At the GGA-PBEsol level, Ba₂CuNiO₄ [C2/m] (-2% isotropic strain within the (001) plane) shows a lowest optical phonon at the zone centre (negative if imaginary) of 38.19 cm⁻¹.
At the PET-MAD-S 1.6+D3(BJ) (machine-learned potential) level, Cs₂F₄RbTl [P2/m] shows a lowest optical phonon at the zone centre (negative if imaginary) of -38.61 cm⁻¹.
According to B1WC, gallium monochloride [Cmcm] (uniaxial [001] strain of +1.6%, laterally clamped) has a calculated smallest direct gap of 1.065 eV.
At the optB88-vdW level, BaGePRh₂ [I4mm] shows a density of states within about 0.2 eV of the Fermi level of 0.434 states/eV per atom.
At the PET-MAD-S 1.6 (machine-learned potential) level, Li4PbSb2 [R-3m] shows an elastic constant C44 of 18.79 GPa, a Poisson's ratio (Hill average) of 0.237, a longitudinal speed of sound in a polycrystal of 3.454 km/s, a transverse speed of sound in a polycrystal of 2.028 km/s and an elastic Debye temperature of 237.5 K.
According to r²SCAN, Ba₃In₂O₆ [I4/mmm] (+2% (110) biaxial strain, out-of-plane dimension fixed) has a static dielectric constant of 27.7.
According to EAM (force field), CoMoPt₂ [P4/mmm] has an elastic constant C44 of 75.14 GPa, a Poisson's ratio (Hill average) of 0.391, a longitudinal speed of sound in a polycrystal of 4.162 km/s, a transverse speed of sound in a polycrystal of 1.764 km/s and an elastic Debye temperature of 244.9 K.
At the WC level, Al₃Cu₂PdScZr₂ [Amm2] shows a density of states within about 0.2 eV of the Fermi level of 0.696 states/eV per atom.
At the SevenNet-l3i5 (machine-learned potential) level, Cd₃Hg₂SSe₄ [R3m] shows a formation energy of -0.46 eV per atom.
According to r²SCAN, YLu3Sb2S2 [Cm] has a density of 7.994 g/cm³, a mean distance to the nearest neighbour of 2.826 Å, a lattice constant a of 13.55 Å, a lattice constant b of 4.071 Å, a lattice constant c of 7.048 Å and a β of the conventional cell of 99.98 °.
At the HISS+SOC level, VAgAl2 [P4/mmm] shows a density of states within about 0.2 eV of the Fermi level of 0.200 states/eV per atom.
According to r²SCAN, IrO₈Pt₂Ru [Immm] (remark: doubtful: two programs disagree under PBEsol) has a largest spin moment on one atom of 0.986 μB.
At the HSE level, HfV₄W [F4̄3m] shows a formation energy of -0.04 eV per atom.
At the GGA-PBEsol level, BaSrGe [F-43m] shows a volume of 38.9 Å³ per atom.
According to DFT-LDA, CoMn₂Ni [P4/mmm] (remark: not the ground state) has a density of states within about 0.2 eV of the Fermi level of 1.642 states/eV per atom, a mean Fermi velocity of 2.404 10⁵ m/s and a largest spin moment on one atom of 0.000 μB.
At the rigid-ion Morse (force field) level, GeO₈Sn₃ [P4̄m2] (at 2.5 GPa) shows a volume of 12.3 Å³ per atom.
At the DFT-LDA level, MgZn₂Zr [Amm2] shows a volume of 17.0 Å³ per atom.
At the GGA-PBEsol level, Cu₂GaInO₄ [P2/m] (remark: doubtful) shows a mean electronic relative permittivity of 5.712 and a long-wavelength refractive index (mean over directions) of 2.390.
According to PET-OMat-S (machine-learned potential), GeSeSnTe [R3m] has an elastic constant C44 of 20.22 GPa, a Poisson's ratio (Hill average) of 0.260, a longitudinal speed of sound in a polycrystal of 2.963 km/s, a transverse speed of sound in a polycrystal of 1.688 km/s and an elastic Debye temperature of 182.9 K.
At the OFR2 level, RuTa₃ [Fm3̄m] shows a density of states within about 0.2 eV of the Fermi level of 0.613 states/eV per atom and a mean Fermi velocity of 5.054 10⁵ m/s.
According to HSE06+D3(BJ), Si₂TaTe₂Zr [Imma] has a bulk modulus of 80 GPa.
According to HSE06+D3(BJ), SiS2F5 [C2/m] has a density of states within about 0.2 eV of the Fermi level of 0.123 states/eV per atom.
At the r²SCAN level, Nb₄NiPd₃Ta₄ [I4mm] (at 3 GPa) shows a lattice constant a of 4.610 Å, a lattice constant c of 18.44 Å, a density of 12.48 g/cm³, a mean distance to the nearest neighbour of 2.710 Å, a shortest distance from Nb to its first shell of neighbours of 2.783 Å and a longest distance from Nb to its first shell of neighbours of 3.290 Å.
According to BEEF-vdW, Mg4Rh3Ni [R-3m] has a volume of 15.2 Å³ per atom.